First-principles data

At the LDA on r2SCAN+rVV10 geometries level, Fe in place of Ti paired with a vacancy of O at the head-to-tail 90° domain wall on (101) in tetragonal PbTiO3 (charge +1, defect at (0.5, 0.5, 0.5) and (1, 0.5, 0.5) of the non-polar parent's cell, one defect per 89 Å² of wall) (remark: not checked against measurements; the periodic cell distorts the wall's potential step; uncorrected for its images' field, which can attract the wall) shows a binding energy of the defect to the domain wall, positive for attraction of 0.013 eV and a magnitude of ΔE between the domains on either side of the wall of 0.559 eV.
According to r2SCAN on r2SCAN+rVV10 geometries, Ag_Li at the 180° (11-20) DW in R3c-LiNbO3 (Y wall, q = 0, defect at rhombohedral fractional coordinates (0.25, 0.25, 0.25) of the non-polar parent, wall area per defect 82 Å²) (remark: not checked against measurements) has a binding energy of the defect to the domain wall, positive for attraction of 0.101 eV and a magnitude of ΔE between the domains on either side of the wall of 0.001 eV.
According to HSE06 on r2SCAN+rVV10 geometries, substitutional Fe_Ti at the 180° domain boundary on (100) in tetragonal BaTiO3 (biaxially clamped to SrTiO3 along a and b, defect charge state -1, located at (0.5, 0.5, 0.5) of the paraelectric parent cell, periodic wall area 65 Å² per defect) (remark: not checked against measurements; uncorrected for its images' field, which can attract the wall) has a binding energy of the defect to the domain wall, positive for attraction of 0.012 eV and a magnitude of ΔE between the domains on either side of the wall of 0.000 eV.
According to HSE06 on r2SCAN+rVV10 geometries, two Sc atoms substituting for Al, paired, at the 180° domain wall on (10-10) in wurtzite AlN (IDB* inversion domain boundary, zigzag, net defect charge 0e, x, y, z = (0.333, 0.667, 0) and (0.333, -0.333, 0) in the nonpolar parent phase, one defect in every 93 Å² of boundary) (remark: not checked against measurements) has a binding energy of the defect to the domain wall, positive for attraction of 0.107 eV and a magnitude of ΔE between the domains on either side of the wall of 0.000 eV.
At the r2SCAN on r2SCAN+rVV10 geometries level, the Mn-for-Ti substitution complexed with V_O at a tetragonal PbTiO3 180° DW (wall plane (100)) (with a and b clamped to SrTiO3, charge 0, defect at (0.5, 0.5, 0.5) and (0.5, 0.5, 0) of the non-polar parent's cell, one defect per 65 Å² of wall) (remark: not checked against measurements; the defect partly reverses its neighbours; the wall slides freely from some places; the wall is held partway through a step, so it depends on the defects' spacing) shows a binding energy of the defect to the domain wall, positive for attraction of 0.058 eV.
According to r2SCAN+rVV10, S on the O site at the 180° domain boundary on the (21-30) plane in wurtzite ZnO (IDB*-type boundary kinked every 2½ cells, advancing by displacement of its kinks, defect in the 0 charge state, 89 Å² of wall per defect) (remark: not checked against measurements) has a binding energy of the defect to the domain wall, positive for attraction of 0.017 eV and a magnitude of ΔE between the domains on either side of the wall of 0.000 eV.
At the r2SCAN on r2SCAN+rVV10 geometries level, Y_Zr–V_O pair at the 180° (010) DW in polar o-phase ZrO2 (Pca2_1) (tetragonal mode flipped at the wall with zero polar-layer shift (local Pbca stacking), total defect charge +1, sites (0, 0, 0) and (0.25, -0.25, 0.25) of the nonpolar prototype cell, 3-fold O site, areal pair density 1/(54 Å²)) (remark: not checked against measurements; the defect's form is only metastable; uncorrected for its images' field, which can attract the wall) shows a binding energy of the defect to the domain wall, positive for attraction of 0.024 eV and a magnitude of ΔE between the domains on either side of the wall of 0.000 eV.
At the r2SCAN on r2SCAN+rVV10 geometries level, B in place of Ga at the 180° domain wall on (21-30) in wurtzite GaN (an IDB* with a kink every 2½ cells, whose step moves those kinks, charge 0, one defect per 87 Å² of wall) (remark: not checked against measurements) shows a binding energy of the defect to the domain wall, positive for attraction of 0.270 eV and a magnitude of ΔE between the domains on either side of the wall of 0.000 eV.
According to PBEsol on r2SCAN+rVV10 geometries, O-bound H⁺ at the 180° DW on (010) in o-HfO2 (Pca2_1) (same tetragonal distortion in both domains, no polar-layer offset, q = +1, defect at nonpolar parent coordinates (0.25, 0.75, 0.25), 3-coordinate O site, 53 Å² of DW per defect) (remark: not checked against measurements; the proton changes its anion as the wall passes; a lower form on the path isn't counted; uncorrected for its images' field, which can attract the wall) has a binding energy of the defect to the domain wall, positive for attraction of -0.009 eV.
According to r2SCAN on r2SCAN+rVV10 geometries, Si impurity replacing Hf at the 180° DW on (110) in the polar o-phase (Pca2_1) of Hf0.5Zr0.5O2 (with the tetragonal pattern reversed and the polar layers in register, cations ordered in planes that alternate along c, charge 0, defect at (0, 0, 0) of the non-polar parent's cell, one defect per 74 Å² of wall) (remark: not checked against measurements; the wall is held partway through a step, so it depends on the defects' spacing) has a binding energy of the defect to the domain wall, positive for attraction of 0.382 eV.
According to r2SCAN+rVV10, Sr on the Al site at the 180° domain boundary on the (11-20) plane in wurtzite AlN (defect in the -1 charge state, armchair inversion domain wall, 1 defect/107 Å² of wall) (remark: not checked against measurements; a deeper place may be missing; uncorrected for its images' field, which can attract the wall) has a binding energy of the defect to the domain wall, positive for attraction of 0.063 eV.
At the r2SCAN on r2SCAN+rVV10 geometries level, Zr impurity replacing Hf at the 180° DW on (010) in the polar o-phase (Pca2_1) of HfO2 (Pbca-like wall, tetragonal mode reversed, polar layers in registry, charge state 0, defect at (0, 0, 0) in the nonpolar parent cell, one defect per 53 Å² of wall) (remark: not checked against measurements) shows a binding energy of the defect to the domain wall, positive for attraction of 0.001 eV and a magnitude of ΔE between the domains on either side of the wall of 0.000 eV.